* SnWS₃Se [C2/m, monoclinic]: r2SCAN+D3(BJ) mean bond length between the W site and its 6 nearest neighbours 2.457 Å
* W₂Pt₂S₃Se₅ [Pm, monoclinic]: r2SCAN+rVV10 mean bond length between the W site and its 6 nearest neighbours 2.563 Å
* Ti₂WS₄Se₂ [Cm, monoclinic]: r2SCAN+D3(BJ) mean bond length between the W site and its 6 nearest neighbours 2.440 Å
* ZrWS₄ [P2/m, monoclinic]: r2SCAN+D3(BJ) mean bond length between the W site and its 6 nearest neighbours 2.438 Å
* WMo₂O₈ [C2/m, monoclinic]: PBEsol mean bond length between the W site and its 6 nearest neighbours 1.933 Å